Q: What does HSE06 give for Ba4CrTiS8 (space group Pmc21)?
A: The calculated energy gap is 1.90 eV.